First-principles data

Formula, Case, Functional, Remark, "ΔEb for electron capture, q = -2 (classical, from potential energy curves along the configuration coordinate) [eV]", "non-radiative electron-capture barrier by Marcus theory, starting from charge state -2 [eV]"
monoclinic hafnium dioxide, "Au_Hf, net spin 1 μB at charge -2 and 0 μB at charge -3", DD-r²SCAN, "it has rearranged away from the named sites; the carrier changes its orbital on the way; one vibration describes it poorly; such barriers missed their lab check, and real ones can be far lower", 0.47, 0.04